{"compound": "Nb₅Al₂Sb", "space_group": "#140", "method": "DFT (r2SCAN)", "magnitude of the Sb quadrupole coupling constant [MHz]": 99.4, "highest nuclear quadrupole resonance frequency of antimony [MHz]": 29.8}
{"compound": "CsGaSb2", "space_group": "C2/c", "method": "r2SCAN+rVV10", "magnitude of the Ga quadrupole coupling constant [MHz]": 5.52, "highest nuclear quadrupole resonance frequency of gallium [MHz]": 3.13, "V_zz(Sb) [×10²¹ V/m²]": 25.5, "quadrupole asymmetry parameter for antimony": 0.84, "magnitude of the Sb quadrupole coupling constant [MHz]": 335, "highest nuclear quadrupole resonance frequency of antimony [MHz]": 90.8}
{"compound": "BaTa(PO4)2", "space_group": "C2/m", "method": "DFT (r2SCAN)", "magnitude of the Ta quadrupole coupling constant [MHz]": 1458, "highest nuclear quadrupole resonance frequency of tantalum [MHz]": 312, "V_zz(P) [×10²¹ V/m²]": -3.14, "quadrupole asymmetry parameter for phosphorus": 0.55}
{"compound": "Ca₉In₄N", "space_group": "#87", "method": "DFT (r2SCAN)", "magnitude of the N quadrupole coupling constant [MHz]": 1.25, "highest nuclear quadrupole resonance frequency of nitrogen [MHz]": 0.940}